formula, symmetry, case, functional, offset ΔQ of the potential energy curve minima for charge states +1 and 0 [amu^½ Å], largest shift in atomic position between the relaxed +1 and 0 charge states [Å]
monoclinic HfO2, P21/c, "W_Hf, spin state with total moment 1 μB for defect charge +1 and 2 μB for defect charge 0", r2SCAN, 1.72, 0.11